DFT results

dissociation step *CCHCH₂CCCHCHC → *CCH₂CHC + *CCHCHC on the (211) facet of Rh; rev-vdW-DF2; transition-state C–C bond length for the bond being broken 1.97 Å; TS imaginary mode frequency with a frozen slab (absolute value) 409 cm⁻¹; q_Bader(ads) at the TS -1.10 e; ΔZPE‡ (forward) -0.04 eV